Calculated properties

r2SCAN+rVV10 predicts that antifluorite Mg2Ge has a theoretical density of 3.14 g/cm³, a formation energy ΔE_cp relative to the most competing phases of -94 meV atom⁻¹ and an energy of cohesion of 2.91 eV/atom. In experiments on it, the density is 3.09 g/cm³ (cubic).